Computed values

We ran LDA on Al$_{5}$Ru [I4/mcm, no. 140] and found that its density of electronic states g(E) within roughly 0.4 eV on either side of the Fermi level is 0.456 states/eV per atom.

When the (110) surface of In$_{8}$CuAgNi$_{2}$ [P422, no. 89] (9.3 Å thick) is calculated with r2SCAN, the mean distance to the closest neighbouring atom is 2.704 Å, the height difference between the highest and lowest nuclei in the film is 9.064 Å and the shortest nearest-neighbor distance is 2.653 Å.